Computed values

Hf3Nb3B4 (space group Amm2) was studied in mBEEF, where its density of states within about 0.4 eV of the Fermi level equals 0.565 states/eV per atom and its energy of mixing from Nb3B2 and Hf3B2 in the P4/mbm structure equals -13.22 meV/atom.
The neutral Ga vacancy (VGa) in YNiGa (space group Pnma) (24 atoms per supercell) was studied in r²SCAN, where its density of states within about 0.4 eV of the Fermi level equals 0.669 states/eV per atom.
Within WC, ZrCuAl (space group P-6m2) is found to have a density of states within about 0.4 eV of the Fermi level of 0.619 states/eV per atom.
Within PBEsol, a Mg dopant on an In site (MgIn) in Pd2ZnIn (space group P4/mmm) (sublattice concentration 1/8) is found to have a density of states within about 0.4 eV of the Fermi level of 0.373 states/eV per atom.